First-principles data

Crystal, Symmetry, Case, Functional, Result
ZrAl2SrO6, I-42m, -, DFT-r2SCAN, electron effective mass 1.24 m₀
ZrZnK2O4, F-43m, pressurized to 6 GPa, DFT-PBEsol, calculated bandgap energy 1.9 eV